gas-phase reaction GaCl2Br → GaClBr + Cl; PBE0-D3(BJ); r(Ga-Cl), leaving ligand, reactant geometry 2.106 Å; cumulative Wiberg-Mayer bond order of the leaving ligand to the remaining fragment 0.99; reciprocal of the compliance constant of the bond that breaks 266 N/m; QTAIM charge of the leaving ligand in the reactant -0.54 e; unrelaxed electronic dissociation energy 400 kJ/mol
atomic F adsorbed on TiN(111), with a full layer of NH in the places of the next N, coverage 1.08 per nm²; RPBE (remark: an idealized termination; a bond of the surface opens); shortest bond length between an F atom of the adsorbate and an Ti atom of the surface 1.81 Å
amorphous In-Ga-Zn oxide (In:Ga:Zn = 3:1:1), O atom (bonded to 3 In and 1 Ga; 3.30 Å from the defect) at an O vacancy (charge +2; the missing O was bonded to 2 In and 2 Zn; nearest metals In at 2.2 Å, In at 2.3 Å, Zn at 2.4 Å, Zn at 2.8 Å and Zn at 3.0 Å); LAK on r2SCAN geometries (remark: such values missed their lab check; a learned potential made the glass; the sign means little, as η is near 1); ¹⁷O quadrupolar coupling constant C_Q 1.35 MHz
Cu3Al (space group Pmmn), 0.2 at.% excess Al, with the a axis shorter than b; RPBE + transition-state theory with r2SCAN vibrations (remark: the same calculation in r2SCAN missed its lab check on diffusion in compounds; leaves out a mechanism that could be faster; a lower path may exist); activation energy for net-transport (not tracer) diffusion of Cu along the a axis at 300 °C 1.55 eV; log₁₀(D<sub>a</sub> / cm² s⁻¹) for net Cu transport at 100 °C (non-tracer) -22.8; log₁₀(D<sub>a</sub> / cm² s⁻¹) for net Cu transport at 300 °C (non-tracer) -15.6; log₁₀(D<sub>a</sub> / cm² s⁻¹) for net Cu transport at 400 °C (non-tracer) -13.5
wurtzite GaN (space group P63mc), Cr on Ga's site, charge +1, spin 1, about C3v symmetry, nucleus: Ga with 4 N at 1.94 to 1.96 Å, 6.07 Å from the atom with the most spin, mean of 6 alike; HSE (remark: the isotropic part lacks core polarization); ⁶⁹Ga isotropic hyperfine coupling 0.75 MHz; anisotropic part (A∥ − a<sub>iso</sub>)/2 of the ⁶⁹Ga hyperfine interaction 0.08 MHz
Zn at the Cu Σ3 (111)[1-10] symmetric tilt GB (fcc), one solute atom per 0.66 nm²; r²SCAN (remark: this method missed its lab check); ΔE<sub>seg</sub> for the most stable segregation site, bulk Cu substitutional reference (negative = attractive) 0.00 eV
BHOC(CF3)(CHC(CF3)(O)) adsorbed on Ir(211); rev-vdW-DF2; r<sub>max</sub>(C–C), adsorbate-internal bonds 1.53 Å; longest C-F bond length in the adsorbate 1.37 Å
zinc-blende BAs, S<sub>As</sub>, in the growth that favours it most, with chemical potentials relative to the elements of -0.73 eV for S and 0 eV for As; r2SCAN with HSE06 band edges (remark: the defect may not keep this charge in a larger cell; not checked against measurements); E<sub>form</sub> at the VBM (q = -1) 5.06 eV
Ru (space group P6<sub>3</sub>/mmc), in biaxial tension in (0001), equal strains in the plane, free along its normal; r²SCAN; mean in-plane Cauchy stress at a biaxial strain of 12% 36.2 GPa; mean in-plane Cauchy stress at a biaxial strain of 14% 36.1 GPa; mean in-plane Cauchy stress at a biaxial strain of 16% 33.3 GPa
C in place of O with additional F near the interface of amorphous SiO<sub>2</sub> atop amorphous InGaZnO<sub>4</sub> in model 2, 6.6 Å into the amorphous InGaZnO4 from interface 1; r²SCAN (remark: one site in one model; includes a wider rearrangement of the stack; an unsure charge correction; not checked against measurements); binding energy E<sub>b</sub> referenced to an isolated F atom, positive for a bound state, with the defect charge unchanged at +3 5.89 eV; F binding energy with E<sub>F</sub> at the valence band edge of a-InGaZnO<sub>4</sub> (free-atom reference, positive = bound) 2.55 eV; binding energy with respect to atomic F (positive = exothermic binding) at E<sub>F</sub> = E<sub>V</sub> + E<sub>g</sub>/2 of amorphous InGaZnO<sub>4</sub> 3.31 eV; fluorine binding energy (positive when bound, relative to the free atom) for E<sub>F</sub> at the bottom of the conduction band of amorphous InGaZnO<sub>4</sub> 4.06 eV
O⁻ + Re(OH)⁺ ion-pair channel of gas-phase ReO(OH) under electron impact; ωB97M-V//ωB97X-D3(BJ) (remark: not checked against measurements); thermodynamic threshold (T = 0 K) 13.01 eV
3R-MoS<sub>2</sub> (space group R3m), Y<sub>Mo</sub>; DD-RSH-CAM (remark: this method missed its lab check); highest stable charge state 0.00 e